Simulation summary

HSE06 run on tetragonal AlPt₃ (P4/mbm, tetragonal), point defect Zn(Pt) (site 2 of 3), sublattice concentration 1/24 finished: N(E) within ~0.4 eV of E_F = 0.352 states/eV per atom
r²SCAN run on C11b AlCr₂, point defect Ni(Al), Ni doping level: 20% finished: N(E) within ~0.4 eV of E_F = 0.801 states/eV per atom
r²SCAN run on rhombohedral Al₄Rh₃ (R3̄m, rhombohedral), neutral point defect Vac(Rh) (11-fold site), 28-atom simulation cell finished: N(E) within ~0.4 eV of E_F = 0.350 states/eV per atom
PBEsol run on MgZr3N (Pmmm), neutral N vacancy, 30-atom cell finished: N(E) within ~0.4 eV of E_F = 0.720 states/eV per atom
PBEsol run on MgY3Ir2RhZn2 (Amm2), neutral Mg vacancy, 36-atom cell finished: N(E) within ~0.4 eV of E_F = 0.459 states/eV per atom
HSE06 run on trigonal V₂HfSr₃O₉ (P3̄m1, trigonal), neutral point defect Va(Sr) (site 1 of 2), 30-atom simulation cell finished: N(E) within ~0.4 eV of E_F = 0.091 states/eV per atom, spin polarisation in the vicinity of the Fermi level = 99.76 %, net spin magnetic moment per cell = 2 Bohr magnetons, maximum local spin moment = 0.552 Bohr magnetons
r²SCAN run on Ta2CoAl3 (R-3m), neutral Ta vacancy, 24-atom cell finished: N(E) within ~0.4 eV of E_F = 0.691 states/eV per atom
HSE03 run on orthorhombic Al₈Cu₃Co₄Ir (Pmm2, orthorhombic), point defect Li(Cu) (next to 8 Al, 5 Cu and 1 Ir), sublattice concentration 1/6 finished: N(E) within ~0.4 eV of E_F = 0.227 states/eV per atom, spin polarisation in the vicinity of the Fermi level = 1.66 %, net spin magnetic moment per cell = 6.734 Bohr magnetons, maximum local spin moment = 1.319 Bohr magnetons